First-principles data

compound, symmetry, system, method, remark, result
AlB4P3As2, R3m, "O(P) defect (site 1 of 3), 1-in-12 replacement", SevenNet-l3i5 (machine-learned potential), -, substitutional energy 0.04 eV
ordered Cd0.75Hg0.25Se, Pm, "neutral Cd(i) defect, 32-atom supercell under -1.2% (100) biaxial strain ({0001} of the parent hexagonal lattice)", HSE06@PBE, doubtful: a label or description may not fit the structure that was computed, calculated largest gap near EF 1.169 eV; calculated energy of the lowest unoccupied state relative to the highest occupied state 1.169 eV
SnZrGe2O7, C2, "neutral Sn interstitial, 33-atom cell, from the pure elements", HSE06, -, E_form 3.94 eV
AlB2P2As, C2, -, PBEsol, -, CBM effective mass 0.30 m_0
Pd2In3, P-3m1, "Ca substituting for In (11-fold site), 1 in 18", r2SCAN, -, substitutional energy -0.29 eV
LaRhPF(100), P4/nmm, t_film = 5.8 Å, r²SCAN+SOC, doubtful: it includes the strain energy of another functional's geometry, surface formation energy 1.27 J/m²
Ta2NbP(010), Cmcm, t_film = 4.8 Å, mBEEF, doubtful: it includes the strain energy of another functional's geometry, surface formation energy 2.57 J/m²
cobalt(III) chloride, R-3, "sheet, 2 layers thick", LDA, -, ionisation energy 6.60 eV
In6PAs2Sb3, Cm, "neutral As interstitial, 24-atom cell, from the pure elements", BEEF-vdW, doubtful: it includes the strain energy of another functional's geometry, E_form 2.34 eV
Ti5Si, Cmmm, "(100) surface, 7.8 Å film", HISS, doubtful: it includes the strain energy of another functional's geometry, surface formation energy 1.91 J/m²
LiNaPb2Br5Cl, P1, -, PBEsol, -, formation enthalpy -1.31 eV atom⁻¹
HfFeGe(001), I4/mmm, t_film = 13.1 Å, PBEsol, -, average DOS within approximately ±0.2 eV of the Fermi level 0.723 states/eV per atom; near-EF spin polarization -29.07 %; largest local spin magnetic moment μ_spin 0.656 μB
Pd4AuZn5(110), P4/mmm, t_film = 8.1 Å, optB88-vdW, doubtful: it includes the strain energy of another functional's geometry, surface formation energy 1.33 J/m²
Nb4Co6GaGe, P-6m2, -, PBEsol, -, average DOS within approximately ±0.4 eV of the Fermi level 1.214 states/eV per atom
Sr5AgO6(010), C2/m, t_film = 15.8 Å, HSEsol, -, vacuum work function 1.86 eV
Pt5Ag(110), P4/mmm, t_film = 3.9 Å, r2SCAN, -, average DOS within approximately ±0.2 eV of the Fermi level 1.339 states/eV per atom